Compound	Case	Theory	Remark	Ga 1s binding energy shift in the initial-state approximation, relative to the Ga mean in the pristine film [eV]	Initial-state Ga 1s core-level shift (CLS) from the same atom's binding energy in the pristine structure [eV]
a-Ga-Zn-O (cation ratio Ga:Zn = 1:1)	Ga atom (bonded to 4 O; 3.14 Å from the defect) at an O vacancy holding two H (charge 0; as two H on metals; the missing O was bonded to 2 Ga and 1 Zn; nearest metals Ga at 1.8 Å, Zn at 2.0 Å, Zn at 3.0 Å, Zn at 3.1 Å and Ga at 3.2 Å)	r²SCAN	not checked against measurements; a learned potential made the glass; includes a lasting rearrangement of the glass; with the core hole its sign may differ	-0.03	-0.02
amorphous Ga2O3	Ga atom (bonded to 4 O; 2.54 Å from the defect) at interstitial H (charge -1; as a hydroxyl; nearest metals Ga at 2.4 Å, Ga at 2.4 Å, Ga at 2.5 Å, Ga at 3.0 Å and Ga at 3.2 Å)	r²SCAN	not checked against measurements; a learned potential made the glass; metals trap two of the electrons; without the cell's charged background, about 0.2 eV higher per unit of positive charge; with the core hole its sign may differ	0.38	0.33
a-In-Ga-O (cation ratio In:Ga = 1:5)	Ga atom (bonded to 4 O; 3.97 Å from the defect) at an O vacancy (charge +2; the missing O was bonded to 3 Ga; nearest metals Ga at 1.4 Å, Ga at 2.2 Å, Ga at 2.4 Å, Ga at 3.4 Å and Ga at 3.5 Å)	r²SCAN	not checked against measurements; a learned potential made the glass; the structure isn't a minimum in HSE06; includes a lasting rearrangement of the glass; without the cell's charged background, about 0.2 eV higher per unit of positive charge; with the core hole its sign may differ	0.10	-0.08
amorphous In-Ga-Zn oxide (In:Ga:Zn = 1:2:1)	Ga atom (with a share of the trapped electrons; neighbours O at 1.91, 1.91 and 1.95 Å; nearest metal Ga at 2.48 Å; 1.52 Å from the defect) at an O vacancy (charge 0; the missing O was bonded to 1 In and 2 Ga; nearest metals Ga at 1.5 Å, Ga at 1.8 Å, In at 2.9 Å, In at 2.9 Å and Zn at 3.2 Å)	r²SCAN	not checked against measurements; a learned potential made the glass; with the core hole its sign may differ	0.00	0.09
a-Ga-Zn-O (cation ratio Ga:Zn = 5:1)	Ga atom (with a share of the trapped electrons; neighbours O at 1.85, 1.86 and 1.90 Å; nearest metal Ga at 2.39 Å; 3.2 Å from the defect) at interstitial H (charge -1; as a hydroxyl; nearest metals Ga at 2.5 Å, Ga at 2.5 Å, Ga at 2.5 Å, Zn at 2.6 Å and Ga at 3.2 Å)	r²SCAN	not checked against measurements; a learned potential made the glass; metals trap two of the electrons; without the cell's charged background, about 0.2 eV higher per unit of positive charge; with the core hole its sign may differ	-0.41	-0.12
amorphous InGaZnO_x (In/Ga/Zn molar ratio 1/4/1)	Ga atom (bonded to 4 O; 2.69 Å from the defect) at an O vacancy holding one H (charge -1; as H on metal; the missing O was bonded to 2 Ga and 1 Zn; nearest metals Ga at 1.5 Å, Ga at 1.5 Å, Zn at 2.1 Å, Zn at 3.5 Å and Zn at 3.6 Å)	r²SCAN	not checked against measurements; a learned potential made the glass; metals trap two of the electrons, and in HSE06 such forms are almost never as stable as charge +1; without the cell's charged background, about 0.2 eV higher per unit of positive charge; with the core hole its sign may differ	0.03	-0.03
melt-quenched amorphous InGaZnO4 (quench rate 3 K/ps)	Ga atom (bonded to 4 O; to 5 O without the defect; 2.09 Å from the defect) at an O vacancy (charge +2; the missing O was bonded to 2 Ga and 2 Zn; nearest metals Ga at 2.1 Å, Zn at 2.2 Å, Zn at 2.3 Å, Ga at 2.4 Å and In at 3.4 Å)	r²SCAN	not checked against measurements; a learned potential made the glass; without the cell's charged background, about 0.2 eV higher per unit of positive charge; with the core hole its sign may differ	-0.08	0.53
amorphous In-Ga-Zn oxide (In:Ga:Zn = 1:3:2)	Ga atom (bonded to 4 O; to 5 O without the defect; 3.29 Å from the defect) at an O vacancy (charge 0; the missing O was bonded to 2 In, 1 Ga and 1 Zn; nearest metals In at 1.8 Å, Zn at 1.9 Å, In at 2.3 Å, Zn at 3.2 Å and Ga at 3.2 Å)	r²SCAN	not checked against measurements; a learned potential made the glass; includes a lasting rearrangement of the glass; with the core hole its sign may differ	0.03	0.10
a-Ga-Zn-O (cation ratio Ga:Zn = 1:2)	Ga atom (bonded to 4 O; 3.68 Å from the defect) at an O vacancy (charge +2; the missing O was bonded to 3 Zn; nearest metals Zn at 2.1 Å, Zn at 2.7 Å, Zn at 2.7 Å, Ga at 3.2 Å and Zn at 3.3 Å)	r²SCAN	not checked against measurements; a learned potential made the glass; includes a lasting rearrangement of the glass; without the cell's charged background, about 0.2 eV higher per unit of positive charge; with the core hole its sign may differ	0.39	0.40
a-Ga-Zn-O (cation ratio Ga:Zn = 2:1)	Ga atom (neighbours O at 1.81, 1.82 and 1.86 Å; H at 1.67 Å; nearest metal Ga at 3.12 Å; 1.67 Å from the defect) at an O vacancy holding two H (charge 0; as two H on metals; the missing O was bonded to 3 Ga; nearest metals Ga at 1.8 Å, Ga at 2.1 Å, Ga at 2.2 Å, Zn at 3.4 Å and Ga at 3.5 Å)	r²SCAN	not checked against measurements; a learned potential made the glass; with the core hole its sign may differ	0.66	0.39
amorphous InGaZnO_x (In/Ga/Zn molar ratio 2/1/3)	Ga atom (bonded to 5 O; 2.34 Å from the defect) at interstitial H (charge -1; as a hydroxyl; nearest metals Ga at 2.3 Å, In at 2.7 Å, Zn at 2.7 Å, In at 2.9 Å and In at 3.0 Å)	r²SCAN	not checked against measurements; a learned potential made the glass; the structure isn't a minimum in HSE06; it may ionize in a larger cell; metals trap two of the electrons, and in HSE06 such forms are almost never as stable as charge +1; without the cell's charged background, about 0.2 eV higher per unit of positive charge; with the core hole its sign may differ	0.21	0.14
a-In-Ga-O (cation ratio In:Ga = 1:2)	Ga atom (bonded to 4 O; 2.60 Å from the defect) at an O vacancy (charge +2; the missing O was bonded to 1 In and 2 Ga; nearest metals Ga at 1.8 Å, In at 2.1 Å, Ga at 2.6 Å, Ga at 3.2 Å and In at 3.3 Å)	r²SCAN	not checked against measurements; a learned potential made the glass; includes a lasting rearrangement of the glass; without the cell's charged background, about 0.2 eV higher per unit of positive charge; with the core hole its sign may differ	0.87	0.57
amorphous InGaZnO_x (In/Ga/Zn molar ratio 1/3/6)	Ga atom (bonded to 4 O; 2.97 Å from the defect) at an O vacancy (charge +2; the missing O was bonded to 1 Ga and 3 Zn; nearest metals Zn at 2.0 Å, Zn at 2.0 Å, Ga at 2.2 Å, Zn at 2.8 Å and Ga at 3.0 Å)	r²SCAN	not checked against measurements; a learned potential made the glass; includes a lasting rearrangement of the glass; without the cell's charged background, about 0.2 eV higher per unit of positive charge; with the core hole its sign may differ	-0.49	0.11
amorphous InGaZnO_x (In/Ga/Zn molar ratio 4/2/3)	Ga atom (bonded to 4 O; 3.92 Å from the defect) at an O vacancy (charge +2; the missing O was bonded to 4 In; nearest metals In at 2.3 Å, In at 2.5 Å, In at 2.6 Å, Zn at 3.2 Å and In at 3.4 Å)	r²SCAN	not checked against measurements; a learned potential made the glass; without the cell's charged background, about 0.2 eV higher per unit of positive charge; with the core hole its sign may differ	-0.24	0.04
amorphous InGaZnO_x (In/Ga/Zn molar ratio 2/3/1)	Ga atom (bonded to 5 O; to 4 O without the defect; 3.88 Å from the defect) at an O vacancy with one H 3.9 Å away (charge -1; as H on metal; the missing O was bonded to 1 In, 2 Ga and 1 Zn; the metals nearest to the vacant site are Zn at 1.5 Å, Ga at 1.8 Å, Ga at 2.1 Å, Zn at 2.6 Å and In at 3.6 Å)	r²SCAN	not checked against measurements; a learned potential made the glass; metals trap two of the electrons, and in HSE06 such forms are almost never as stable as charge +1; without the cell's charged background, about 0.2 eV higher per unit of positive charge; with the core hole its sign may differ	-0.09	-0.08
a-In-Ga-O (cation ratio In:Ga = 3:1)	Ga atom (bonded to 4 O; 3.43 Å from the defect) at an O vacancy (charge +2; the missing O was bonded to 2 In and 2 Ga; nearest metals Ga at 2.3 Å, In at 2.3 Å, Ga at 2.4 Å, In at 2.6 Å and Ga at 3.4 Å)	r²SCAN	not checked against measurements; a learned potential made the glass; includes a lasting rearrangement of the glass; without the cell's charged background, about 0.2 eV higher per unit of positive charge; with the core hole its sign may differ	0.33	0.07
amorphous InGaZnO_x (In/Ga/Zn molar ratio 1/1/4)	Ga atom (with a share of the trapped electrons; neighbours O at 1.89, 1.91 and 1.94 Å; nearest metal Zn at 2.56 Å; 1.51 Å from the defect) at an O vacancy with one H 2.1 Å away (charge -1; as H on metal; the missing O was bonded to 1 Ga and 2 Zn; the metals nearest to the vacant site are Ga at 1.5 Å, Zn at 1.6 Å, Zn at 1.9 Å, Ga at 3.3 Å and Zn at 3.4 Å)	r²SCAN	not checked against measurements; a learned potential made the glass; it may ionize in a larger cell; metals trap two of the electrons, and in HSE06 such forms are almost never as stable as charge +1; without the cell's charged background, about 0.2 eV higher per unit of positive charge; with the core hole its sign may differ	0.26	0.19
a-In-Ga-O (cation ratio In:Ga = 1:1)	Ga atom (bonded to 4 O; 3.76 Å from the defect) at interstitial H (charge +1; as a hydroxyl; nearest metals Ga at 2.4 Å, Ga at 2.4 Å, In at 2.8 Å, In at 2.9 Å and Ga at 3.0 Å)	r²SCAN	not checked against measurements; a learned potential made the glass; includes a lasting rearrangement of the glass; without the cell's charged background, about 0.2 eV higher per unit of positive charge; with the core hole its sign may differ	-0.08	0.03